According to PBEsol ΔSCF on r2SCAN+rVV10 geometries, a C atom (in C5MoO5; bonded to O and Mo, and to 3 W of the surface; C-O 1.31 Å, C-Mo 2.17 Å, C-surface W 2.20 to 2.32 Å) of the adsorbed product of the step Mo(CO)6 → Mo(CO)5* + CO* on bare W(110) (coverage 0.88 per nm²) (remark: not checked against measurements; the product may have lower forms) has a C 1s core-level shift (work function of the adsorbate-free surface added) with respect to C bound to O and Mo in gaseous molybdenum hexacarbonyl of -3.64 eV.
According to RPBE//rev-vdW-DF2, the CH3NCH2/Ni(111) adsorption system (remark: the same calculation in rev-vdW-DF2 missed its lab check) has an E_ads (negative if bound) of -0.26 eV and a formation energy w.r.t. CH4(g) + NH3(g) + H2(g) of 3.06 eV.
At the ωB97M-V//ωB97X-D3(BJ) level, the gas-phase dissociative ionization e⁻ + SiMe2(OSiMe3)2 → (CH3)3SiOSi(CH3)2OSi(CH2)(CH3)2 + H⁺ + 2 e⁻ (parent molecule: octamethyltrisiloxane) (remark: not checked against measurements) shows a thermochemical threshold at 0 K of 17.76 eV.
At the PBEsol + Boltzmann transport level, CsCl-type RuAl(110) with one surface Al vacancy per cell (101 Å² surface cell) (remark: the same calculation in r2SCAN missed its lab check on pure metals) shows a diffusivity of surface scattering, 1 - p (0 if perfectly specular) of 0.739, a (ρ_film − ρ0)·t/2 for a thick film with two identical surfaces, averaged over current directions of 8.03 μΩ cm nm, a resistivity increase due to surface scattering times film thickness, per surface, for thick films carrying current along [001] of 3.99 μΩ cm nm, a resistivity increase due to surface scattering times film thickness, per surface, for thick films carrying current along [1-10] of 12.09 μΩ cm nm, a diffuse electron scattering cross section per defect of 32.2 Å² and a rise in ρd above the clean-surface value, normalised to one defect per nm² of 3.50 μΩ cm nm.
At the transition-state theory on r2SCAN+rVV10 level, one Ne atom in densified vitreous SiO2 (at one cell's bottleneck, in a ring of 7 Si and 7 O atoms, centred 2.06 Å from the nearest atom of the undisturbed glass, closest contact Ne to O 2.30 Å) (remark: not checked against measurements; the glass is a bond-switching model; uncertain by an order of magnitude or more; a real film may be far more permeable) shows a log10 permeability coefficient (mol m⁻¹ s⁻¹ Pa⁻¹) for that cell at 25 °C, dilute gas of -28.6, a log10 permeability coefficient (mol m⁻¹ s⁻¹ Pa⁻¹) for that cell at 200 °C, dilute gas of -23.2, a log10 permeability coefficient (mol m⁻¹ s⁻¹ Pa⁻¹) for that cell at 400 °C, dilute gas of -20.5 and a log10 permeability coefficient (mol m⁻¹ s⁻¹ Pa⁻¹) for that cell at 900 °C, dilute gas of -17.7.
According to PBEsol ΔSCF on r2SCAN+rVV10 geometries, an O atom (in a molecule with no bond to the surface; bonded to H and C; accepting an H bond from O, donating an H bond to O) of intact adsorbed EtOH on OH- and H-passivated Si(100)-2×1 (one of each per dimer, OH lining one side of the row and H the other) (coverage 0.85 per nm²) (remark: not checked against measurements) has a core-level O 1s binding-energy shift (relative to O bonded to H and C in gaseous EtOH) of -1.66 eV.
According to HSE06//r2SCAN+rVV10, the removal of one surface atom as InCl3(g) on initially bare amorphous InGaZnO4, after adsorbing 7.7 HCl per nm² (1.16 nm² cell) (remark: not checked against measurements; a rebuilt layer, which a real surface needn't reach; an upper bound; one patch of a glass that a learned potential made) has an E_removal (easiest site found, any ligands from the surface) of 1.90 eV.
At the ωB97X-D3(BJ) level, the gas-phase reaction C6H5NH2 + SiF(OSiH3)3 → HF + Si(OSiH3)3(NHC6H5) (second reactant: a molecular model of a fluoride; surface modeled: silica) shows an entropy of the singlet transition state relative to the separated reactants at 298 K and 1 bar of -225.7 J/(mol K) and a ZPVE term in the enthalpy barrier for the singlet channel with respect to infinitely separated reactants of 8.1 kJ/mol.